Simulation summary

GeO₆ScTa in P4₂nm, no. 102 / SevenNet-0 (machine-learned potential) / ΔEf: -2.67 eV atom⁻¹
TiNbSb in I4mm / vdW-DF3-opt2 (remark: doubtful: it includes the strain energy of another functional's geometry) / ΔEf: -0.32 eV atom⁻¹